Task: estimate the RPA@r2SCAN result for silicon carbide (P-6m2).
Answer: energy relative to the P63mc phase 1471 meV per atom